Computed values

Crystal; Space group; System; Theory; Result
SnGe; Fmmm; -; optB86b-vdW; "D(E) averaged from about 0.2 eV below to about 0.2 eV above EF 0.381 states/eV per atom; mean Fermi velocity ⟨vF⟩ 9.027 10⁵ m/s"
RuWO5; No. 38; (010)-oriented surface, 7.8 Å film; LDA; D(E) averaged from about 0.2 eV below to about 0.2 eV above EF 0.213 states/eV per atom